1. amorphous SiO2 with 4.1 OH per nm², band of the Si-O stretch of OH bonded to Si (the lower in wavenumber of 2 such; one mode per cell) at the reacting site before the step O-H* + O-Ru(EtCp)* → (O)2Ru* + EtCpH (earlier: Ru(EtCp)(dmpd) binds at O-H and loses dmpd as Hdmpd; dmpd = 2,4-dimethylpentadienyl), 1.5 nm² cell: r2SCAN+rVV10 (remark: one small patch, and a learned potential made the glass) mean length of the bonds involved in the stretch 1.638 Å, k<sub>∥</sub> (Cartesian, interatomic, along the bond) 24.6 eV/Å²